DFT results

CsCaCO<sub>3</sub>F in P-6m2 by GGA-PBEsol (remark: without LO-TO splitting) => highest optical phonon frequency at Γ 1459 cm⁻¹
MgPd<sub>5</sub> in Cmmm by r2SCAN+SOC => volume 15 A^3/atom